Simulation summary

- Mg4AuCu3 (P4/mmm): PBEsol lowest optical phonon at the zone centre (negative if imaginary) 44.82 cm⁻¹, resistivity from phonons at 300 K (in the basal plane) 5.332 μΩ cm, resistivity from phonons at 300 K (along c) 5.519 μΩ cm, electron-phonon coupling constant λ 0.304, electrons' mean free path at 300 K 18.16 nm
- InGa3P3As (Amm2): PBEsol lowest optical phonon at the zone centre (negative if imaginary) 56.68 cm⁻¹
- Ca2MgS3 (P-3m1): PBEsol lowest optical phonon at the zone centre (negative if imaginary) 128.1 cm⁻¹, mean electronic relative permittivity 5.366, mean linear thermal expansion coefficient at 300 K 14.15 10⁻⁶/K, thermal expansion coefficient across the c axis at 300 K 14.28 10⁻⁶/K, thermal expansion coefficient along the c axis at 300 K 13.89 10⁻⁶/K, mean Grüneisen parameter at 300 K 1.536
- cubic spinel cadmium indium oxide: PET-OMat-S (machine-learned potential) lowest optical phonon at the zone centre (negative if imaginary) 82.10 cm⁻¹